{"formula": "monoclinic ZrO2", "case": "Cl at the O position neighboring Nb at the Zr position, charge -1, spin 1/2, on the O site with 3 Zr at a mean 2.09 Å, about C1 symmetry, nucleus: Nb with 6 O at 2.12 to 2.34 Å and 1 Cl at 2.39 Å, part of the defect and with the most spin", "xc": "DD-PBE0 on HSE06 geometries", "remark": "transition-metal guests' couplings missed their lab check; the orbital term is left out, and may be large", "axial part (A∥ − A_iso)/2 of the niobium-93 hyperfine tensor [MHz]": -73.3}